DFT results

r2SCAN+rVV10 gives substitutional Ga on the Sn site in freestanding 1T-SnS₂ monolayer (remark: the same atoms are lower as another defect; such values missed their lab check) an E(2+/+) - E_VBM of -0.91 eV, an E_CBM - E(2+/+) of 2.86 eV and a CTL (+2/+1) w.r.t. vacuum of -8.02 eV. rev-vdW-DF2//r2SCAN+rVV10 gives the reaction [C6H15O3Si]* + HfCp(NMe2)3 → NMe2* + [C6H15O3Si]Hf(C5H5)(NMe2)2* (HfCp(NMe2)3 = (cyclopentadienyl)tris(dimethylamido)hafnium) at a full inhibitor layer of trimethoxy(propyl)silane (bound by Si(nPr)(OMe)3 → SiC6H15O3* + ½ H2; 1.9 per nm²) on clean Ru(0001) (supercell area of 1.57 nm²) (remark: not checked against measurements; an unconfirmed saddle) a transition-state level, with the zero of energy at the separated reactants of 1.99 eV and a barrier height measured from the adsorbed state of 2.65 eV. rev-vdW-DF2 predicts that Al(N(CH3)2) adsorbed on Al-terminated θ-CuAl2(001) precovered with 13.7 O per nm² (A = 1.46 nm²) (remark: this method missed its lab check on clean surfaces; the surface itself rearranges; the layer rearranges into a lower form than its reference; may include a further rebuilding of the surface) has an energy of formation from Al(s), CH₄(g), NH₃(g) and H₂(g) of 0.27 eV and a coverage-induced change in adsorption energy from the clean surface (positive if weaker) of -0.68 eV. transition-state theory on r2SCAN+rVV10 gives one Ar atom in organosilicate glass (SiCOH) with CH2 as a quarter of its bridges (modelled as Si32C16O48H32) (at one cell's bottleneck, in a ring of 8 Si, 3 C and 5 O atoms, centred 1.76 Å from the nearest atom of the undisturbed glass, closest contact Ar to H 2.32 Å) (remark: not checked against measurements; the glass is a bond-switching model; may hold only below about 10^5 Pa; uncertain by an order of magnitude or more; a real film may be far more permeable) a log10 permeability coefficient (mol m⁻¹ s⁻¹ Pa⁻¹) for that cell at 25 °C, dilute gas of -23.8. HISS predicts that a technetium interstitial (Tcᵢ) in Si (silicon) (μ_tot(q = 0) = 1 μB, μ_tot(q = -1) = 2 μB) (remark: such values missed their lab check) has a FWHM at 0 K of the luminescence from electron capture by a centre of charge 0 of 0.05 eV and an emission FWHM at 0 K for hole capture in charge state -1 of 0.06 eV. CCSD(T)//ωB97X-D3(BJ) predicts that the bimolecular gas-phase addition step HCHO + MoO₂Br₂ → Mo(HCOO)(OH)Br₂ (remark: not checked against measurements; its basis overbinds saddles with such heavy atoms, so the barrier is probably too low) has a 298 K enthalpy of the transition structure for elementary step 1 of 2 on the singlet PES relative to infinitely separated reactants of 76.5 kJ mol⁻¹. LDA predicts that polar orthorhombic (Pca21) ZrO2 with Ti on 6.25% of the cation sites (stress-free, one quasi-random Zr30Ti2O64 cell) (remark: not checked against measurements) has a bulk modulus K (VRH) of 214 GPa and a shear modulus G (VRH) of 107 GPa. PBEsol ΔSCF on r2SCAN+rVV10 geometries gives a surface Al atom (bonded to 6 Ru and 3 Al, and to S of the adsorbate; level with the adsorbate-free surface's top heavy atom) beside reacted COS (split into CO (on Ru) and S (on Al and Ru)) on clean RuAl(110) (adsorption density 1.00 nm⁻²) (remark: its lab check passed, but had no case like this; other products may be lower) an Al 2p3/2 core-level shift with respect to the substrate line of 0.68 eV. HISS predicts that interstitial hydrogen in amorphous InGaZnO₄ quenched at 270 K/ps (remark: a learned potential made the glass; the activation energy is too high, to judge by measurements) has a std. dev. over samples of the long-range hopping barrier from the deepest site, charge +1 of 0.16 eV. ωB97M-V/SMD//B3LYP-D4 gives the aqueous cleavage of the Ge-O bond of GeF3-OGe(OH)3 (a cluster model of GeO2) by HF with H3O⁺ (3 further explicit waters, etchant at 1 mol/L, its parts already together, associative path) (remark: this method missed its lab check) an Eel(reactant complex) − Eel(separated reactants) of -43.6 kJ mol⁻¹, an electronic energy of TS1 (Ge–O bond formation) relative to the isolated reactants of -42.8 kJ mol⁻¹, a ΔE_elec of the first intermediate (adduct) vs. separated reactants of -86.6 kJ mol⁻¹, an electronic energy of the second transition state relative to the separated reactants (Ge-F forms and H transfer) of -64.4 kJ/mol, a ΔEel(separated reactants → adduct IM2) of -123.8 kJ mol⁻¹ and a relative electronic energy of TS3 (H transfer, separated reactants set to zero) of -123.6 kJ mol⁻¹. scalar-relativistic CCSD(T) predicts that an isolated system of one neutral cadmium atom and one neutral platinum atom (most stable electronic state found, E = 0 for the dissociated atoms) (remark: not checked against measurements; lacks spin-orbit coupling, which matters here) has an interaction potential at an internuclear distance of 1.8 Å of 7.232 eV and an interaction potential at an internuclear distance of 2 Å of 1.529 eV. HSE06 predicts that nitrogen replacing oxygen (N_O) in ZnO (zinc oxide) (charge 0, spin 1/2, about Cs symmetry, nucleus: N with 4 Zn at 1.96 to 2.01 Å, part of the defect and with the most spin) (remark: its structure isn't quite that of the measured centre) has an isotropic part of the nitrogen-14 hyperfine tensor of 19.3 MHz, a ¹⁴N anisotropic hyperfine constant b (A∥ = a + 2b) of 32.0 MHz, a quadrupolar coupling constant CQ for nitrogen-14 of 5.53 MHz, an EFG asymmetry parameter η of 0.01, an atomic spin population (Voronoi partitioning) of 0.695 electrons and a Ns↑ − Ns↓ in the atom's PAW sphere of 0.016 electrons. PBEsol on r2SCAN+rVV10 geometries gives an isolated slab with 6 metal-atom layers built from bulk ferroelectric Pca21 HfO₂ in the (001) orientation (polar axis c, with 1 × (O²⁻ added on the positive face and O²⁻ taken off on the negative face) per 26 Å² cell, faces named by its polarization as cut) (remark: not checked against measurements; the film left that phase as it relaxed, and what it became depends on the search; rough, as the bare film leaves this phase) a (E − E_bare)/N for N charge pairs placed on the film's surfaces of 0.000 eV. r2SCAN+rVV10 on rescaled PBEsol geometries gives the step along [011] on the (100) surface of Ir (Fm-3m) (unreconstructed, one layer high) (remark: this method missed its lab check; not converged with the slab's thickness or the k-mesh) an E_step per unit length (extrapolated to L → ∞ from terrace widths L = 4.1–14.9 Å) of 71.1 meV/Å. HSE06 ΔSCF on r2SCAN geometries gives a vacancy of As next to a vacancy of Ga in CuAu-I ordered InGaAs2 (P-4m2) (In and Ga in alternate (001) planes (the real alloy is mostly random), charge 0, atom: As with 1 Ga at 2.43 Å and 2 In at 2.58 to 2.59 Å, 2.2 Å from the defect) (remark: such values missed their lab check; one k-point can split like atoms by about 0.3 eV) an As 3d core-level shift relative to the perfect crystal of -0.69 eV. HSE06 ΔSCF on r2SCAN+rVV10 geometries gives a Zr atom (in Cl3H2HfO3Zr; bonded to 2 O and 3 Cl) of the adsorbed product of the step Hf-O-H* + ZrCl4 → Hf-O-ZrCl3* + HCl (earlier: HfCl4 binds at O-H and loses Cl as HCl, then H2O replaces the grafted group's Cl with OH, releasing HCl (three times)) on OH-terminated α-cristobalite SiO₂(101) bearing 4.9 single Si–OH groups per square nanometer (adsorption density 0.61 nm⁻²) (remark: its lab check passed, but had no case like this; its calibration, in a metal, may not carry over; the product may have lower forms; less sure for a transition metal in a compound) a Zr 3d5/2 BE (vs. E_vac of the adsorbate-free surface, one-point calibration to experiment) of 188.22 eV. transition-state theory on optB88-vdW//r2SCAN+rVV10 gives the reaction C6H6N* + H2 → aniline + H* at a full inhibitor layer of aniline (bound by aniline → C6H6N* + ½ H2; 4.5 per nm²) on clean TiN(100) (1.78 nm² supercell, gas pressure 10 Pa) (remark: r2SCAN+rVV10 missed its lab check on layers' densities and losses) a log10 of the net rate per site in s⁻¹ at 150 °C, ignoring competing reactions of -14.8, a log10 of the net rate per site in s⁻¹ at 250 °C, ignoring competing reactions of -10.4, a log10 of the net rate per site in s⁻¹ at 350 °C, ignoring competing reactions of -7.5 and a log10 of the net rate per site in s⁻¹ at 450 °C, ignoring competing reactions of -5.4. r2SCAN gives aluminum-on-yttrium-site plus yttrium monovacancy pair in Al₂Y (Fd3̄m) (remark: not checked against measurements) a migration activation volume of 2.8 Å3, an attempt frequency from Vineyard theory of 20 THz and a modulus of the transition state's imaginary vibrational frequency of 2.9 THz. ωB97X-D3(BJ) gives the transition state of the gas-phase ligand exchange MoOF4 + SiH2Cl2 → MoH(O)F3 + SiHCl2F (singlet path) a breaking molybdenum–fluorine bond distance of 2.04 angstrom, a Mayer bond order for the Mo-F bond being cleaved of 0.44, a breaking silicon–hydrogen bond distance of 1.56 angstrom, a Mayer bond order for the Si-H bond being cleaved of 0.56, a length of the forming Mo–H bond of 1.93 angstrom and a Mayer bond order between the bond-forming Mo and H atoms of 0.38. PBEsol gives the band of the bend of NH bonded to Al and Hf (mixed with the symmetric N-C stretch of CH3 bonded to N; the higher in wavenumber of 2 such; one mode per cell) at the reacting site after the step N-H* + Hf(NMe2)4 → N-Hf(NMe2)3* + HNMe2 on AlN(10-10), with one NH2 on each top Al and one H on each top N (0.9 nm² cell) (remark: not checked against measurements; the product may have lower forms; rough, from few k-points) a total in-plane IR intensity per cell (both components added) of 250 km/mol. optB88-vdW on rev-vdW-DF2 geometries predicts that an ordered monolayer of the sulfonic acid C18H38O3S (R-SO3H → RSO3* + ½ H2, R = octadecyl) on clean Co(0001) (molecules packed at 4.76 per nm², 1 to a cell) (remark: not checked against measurements; noisy by about 0.05 eV) has a substrate work function before coating of 5.24 eV. transition-state theory on r2SCAN+rVV10 gives the reaction Hf(NMe2)4 → C8H23HfN4* + H* (by C-H scission; Hf(NMe2)4 = tetrakis(dimethylamido)hafnium) at a full inhibitor layer of hexamethyldisilazane (bound by SiMe3(NHSiMe3) → Si2C6H18N* + ½ H2; 2.0 per nm²), less one molecule per cell, on bare W(110) (1.48 nm² cell, gas at 10 Pa) (remark: not checked against measurements; other bonds change too; with estimated vibrations) a lg(k_rev/s⁻¹), T = 250 °C of 0.6 and a base-10 logarithm of the reactive sticking coefficient, 250 °C of 0.0. scalar-relativistic r2SCAN gives an isolated pair of neutral Al and Tl atoms (lowest electronic state found, relative to the separate atoms) (remark: not checked against measurements; lacks spin-orbit coupling, which matters here) an interaction potential at an internuclear distance of 1 Å of 132.7 eV, an interaction potential at an internuclear distance of 1.1 Å of 84.96 eV, an interaction potential at an internuclear distance of 1.2 Å of 55.29 eV, an interaction potential at an internuclear distance of 1.3 Å of 36.46 eV, an interaction potential at an internuclear distance of 1.4 Å of 24.20 eV and an interaction potential at an internuclear distance of 1.5 Å of 16.01 eV. HSE06 ΔSCF on r2SCAN+rVV10 geometries predicts that a surface Zr atom (bonded to H and 6 O; 0.8 Å below the adsorbate-free surface's top heavy atom) beside reacted SiH4 (split into SiH3 (on O) and H (on Zr)) on bare monoclinic ZrO2(-111) (coverage 0.75 per nm²) (remark: its lab check passed, but had no case like this; other products may be lower; less sure for a transition metal in a compound) has a Zr 3d5/2 core-level shift with respect to the substrate line of -0.61 eV.